Sr2AlSbO6 (space group Fm-3m), (111) surface, ending in half a plane of Al over SrO3; r²SCAN; calculated electronic band gap of the surface: 2.37 eV
brannerite-type CuV2O6 (space group C2/m), (010) surface, ending in CuV2O6 over CuV2O6; r²SCAN; calculated electronic band gap of the surface: 0.72 eV
orthorhombic AsO5V(1 0 0) (space group Pnma, No. 62), O termination above O2As; r²SCAN; calculated electronic band gap of the surface: 1.72 eV
monoclinic AgB4FO6(0 0 1) (space group C2, No. 5), O termination above BO; r²SCAN; calculated electronic band gap of the surface: 4.01 eV
monoclinic AgAuS4(1 0 2) (space group P2/c, No. 13), 2 S termination above AgAu; r²SCAN; calculated electronic band gap of the surface: 0.00 eV
α-P3N5 (space group C2/c), (100) surface, ending in N over PN; r²SCAN; calculated electronic band gap of the surface: 3.38 eV
rhombohedral Cl18LuNb6(01-12) (space group R-3, No. 148), 2 Cl termination above Cl; r²SCAN+rVV10; calculated electronic band gap of the surface: 0.00 eV
monoclinic CuF3Na(1 1 1) (space group P21/c, No. 14), 2 F termination above F; r²SCAN; calculated electronic band gap of the surface: 0.98 eV
MgIn2Se2S2 (space group R-3m), (0001) surface, ending in Se over In; r²SCAN+rVV10; calculated electronic band gap of the surface: 1.61 eV
tetragonal N2TiZn(1 0 2) (space group I-42d, No. 122), N2TiZn termination above N2TiZn; r²SCAN; calculated electronic band gap of the surface: 1.37 eV
orthorhombic GaNb3O9(2 1 0) (space group Pmc21, No. 26), 2 O termination above O; r²SCAN; calculated electronic band gap of the surface: 2.59 eV
orthorhombic CKN(0 1 0) (space group Pmmn, No. 59), CKN termination above CKN; r²SCAN; calculated electronic band gap of the surface: 5.68 eV
CaY2Se2S2 (space group P2/m), (111) surface, ending in S over CaY2Se2; r²SCAN+rVV10; calculated electronic band gap of the surface: 1.81 eV
La2(HPO3)3·H2O (space group C2/c), (001) surface, ending in H over O; r²SCAN; calculated electronic band gap of the surface: 5.30 eV
monoclinic Mn4O12Sr7(0 1 1) (space group P21/c, No. 14), a half layer of O termination above O; r²SCAN+U; calculated electronic band gap of the surface: 1.58 eV
Li4UO5 (space group I4/m), (110) surface, ending in Li over O; r²SCAN; calculated electronic band gap of the surface: 2.36 eV